When a tellurium-for-antimony substitution (TeSb) (site 2 of 2) in Ag2KRb3Sb2 (Pm) (1/8 substitution) is calculated with HSE06 hybrid DFT (remark: doubtful), the net spin moment of the cell is 1 μB.

When the (11-20) surface of Hg3Te4Zn (R3m) (thickness t = 11.3 Å) is calculated with r2SCAN meta-GGA, the surface energy is 0.16 J/m2.

When the (001) surface of CuZrF6 (C2/m) (8.3 Å film) is calculated with PBEsol+DMFT, the largest lasting moment of a d shell in the paramagnet is 0.974 μB and the largest instantaneous moment of a d shell is 0.990 μB.

When InN3Sc2 (Pmmn) is calculated with HSEsol, the calculated smallest direct gap is 2.056 eV.

We ran r2SCAN meta-GGA on Ni substituting for Fe in cubic BaFeO3 (Pm-3m) (1 in 7) and found that its net spin moment of the cell is 24 μB.

When a neutral selenium antisite on the sulfur site (SeS) in Pb2SSe (P4/mmm) (32-atom supercell, referenced to the pure elements) is calculated with r2SCAN meta-GGA, the formation energy is -0.06 eV.

We ran r2SCAN meta-GGA on a titanium-for-zirconium substitution (TiZr) in GePdZr (Pnma) (Ti doping level: 12.5%) and found that its lattice constant a is 6.680 Å, its lattice constant b is 3.945 Å, its lattice constant c is 7.713 Å, its mean distance from the doped site to its 15 nearest neighbours is 3.076 Å and its change in volume per atom is -1.139 %.

When the (100) surface of BeCd2SeTe2 (Imm2) (thickness t = 8.4 Å) is calculated with HSE06 hybrid DFT, the mean distance to the nearest neighbour is 2.510 Å, the distance between the film's outermost nuclei is 6.920 Å and the shortest distance between two atoms is 2.160 Å.